## AgRhTe₄ in P2/m
r2SCAN+rVV10 results
reflectance (450 nm): 54 %
reflectance (550 nm): 57 %
reflectance (633 nm): 59 %
reflectance (650 nm): 59 %